Simulation summary

| Crystal | Space group | System | Functional | Remark | Result |
|---|---|---|---|---|---|
| NiCo3Fe4B4 | Amm2, #38 | ruthenium-on-iron substitution (site 2 of 3), 1-in-12 replacement | DFT (LDA) | - | D(E) averaged from about 0.4 eV below to about 0.4 eV above E_F 1.054 states/eV per atom; spin polarization around the Fermi energy -21.73 %; cell spin magnetic moment 22.36 μB; max. atomic spin moment m_s 1.485 μB |
| Cr5Mn3W4Ge2Si2 | Fmm2, #42 | - | mBEEF | - | D(E) averaged from about 0.4 eV below to about 0.4 eV above E_F 0.654 states/eV per atom; spin polarization around the Fermi energy -6.72 %; max. atomic spin moment m_s 2.719 μB |
| Pd4Zr2HfAs4 | P1, #1 | neutral palladium-on-zirconium antisite (5-fold site), simulation box of 33 atoms | DFT-HSE06 | - | D(E) averaged from about 0.4 eV below to about 0.4 eV above E_F 0.250 states/eV per atom |
| Y4Se3S | Pm-3m | Bi substituting for Y (next to 6 Se), 1 in 16 | optB88-vdW | doubtful: the average over energy may be far from the value at the Fermi level itself, and can even change the other way | D(E) averaged from about 0.4 eV below to about 0.4 eV above E_F 0.492 states/eV per atom |
| ordered Ba0.75Ca0.25 | Fm-3m, #225 | neutral calcium-site vacancy, simulation box of 32 atoms | DFT-PBEsol | - | D(E) averaged from about 0.4 eV below to about 0.4 eV above E_F 1.604 states/eV per atom |
| ordered Mg0.5Zn0.5TiPd2 | R-3m, #166 | neutral titanium-site vacancy, simulation box of 32 atoms | r²SCAN+SOC | - | D(E) averaged from about 0.4 eV below to about 0.4 eV above E_F 0.762 states/eV per atom |
| TiNb3Hf3C7 | Cm, #8 | neutral hafnium-site vacancy (site 3 of 3), simulation box of 42 atoms | DFT-HSE06 | - | D(E) averaged from about 0.4 eV below to about 0.4 eV above E_F 0.196 states/eV per atom |
| ordered Hf0.25Zr0.5Ti0.25Te2 | P2/m, #10 | - | vdW-DF-C09 | - | D(E) averaged from about 0.4 eV below to about 0.4 eV above E_F 0.382 states/eV per atom |
| MnNiCu2 | I4/mmm | - | r²SCAN+rVV10 | - | D(E) averaged from about 0.4 eV below to about 0.4 eV above E_F 0.416 states/eV per atom; spin polarization around the Fermi energy -20.41 %; max. atomic spin moment m_s 3.803 μB |
| Mo3TiS4Se4 | P3m1, #156 | phosphorus-on-sulfur substitution (site 1 of 4), 1-in-16 replacement | rVV10 | - | D(E) averaged from about 0.4 eV below to about 0.4 eV above E_F 0.233 states/eV per atom |
| A15 Mo3Si | Pm-3n | Pb substituting for Si, 1 in 8 | DFT-r2SCAN | - | D(E) averaged from about 0.4 eV below to about 0.4 eV above E_F 0.478 states/eV per atom |
| Al6Ag6La | C2/m, #12 | neutral aluminum-on-silver antisite (site 1 of 3), simulation box of 26 atoms | r²SCAN-L | - | D(E) averaged from about 0.4 eV below to about 0.4 eV above E_F 0.333 states/eV per atom |
| Mo2W5Ta | I4/mmm, #139 | - | DFT-HSE06 | - | D(E) averaged from about 0.4 eV below to about 0.4 eV above E_F 0.330 states/eV per atom |
| C15 TaV2 | Fd-3m | - | r²SCAN+rVV10+SOC | - | D(E) averaged from about 0.4 eV below to about 0.4 eV above E_F 1.239 states/eV per atom |
| Ir9HfSc2 | P4/mmm, #123 | copper-on-iridium substitution (site 1 of 4), 1-in-18 replacement | DFT-HSE06 | - | D(E) averaged from about 0.4 eV below to about 0.4 eV above E_F 0.639 states/eV per atom |
| NiPdMg2 | P4/mmm, #123 | - | DFT-r2SCAN | - | D(E) averaged from about 0.4 eV below to about 0.4 eV above E_F 0.358 states/eV per atom |